Computed values

rev-vdW-DF2 run on interstitial Cl in the subsurface of Si-terminated TaSi2(10-12), areal chlorine concentration 1.0 nm⁻², lowest-energy configuration with the atom 2.15–4.3 Å below the surface (remark: metastable, as a structure with a displaced host atom lies over 1 eV lower) finished: vibrational frequency of Cl in the fixed host (lowest of three modes) = 240 cm⁻¹, vibrational frequency of Cl in the fixed host (middle of three modes) = 299 cm⁻¹, vibrational frequency of Cl in the fixed host (highest of three modes) = 466 cm⁻¹
rev-vdW-DF2 run on barrier-top configuration for Cl diffusion into tetragonal MoSi2(112) (Si-terminated), θ_Cl = 1.2 atoms/nm², between the lowest surface minimum and the lowest subsurface minimum at depth ≤ 2.15 Å (remark: rough, as the saddle is mainly a motion of other atoms; the saddle leads to a state with a displaced host atom) finished: vibrational frequency of Cl in the fixed host (lower of two modes across the path) = 248 cm⁻¹, vibrational frequency of Cl in the fixed host (higher of two modes across the path) = 320 cm⁻¹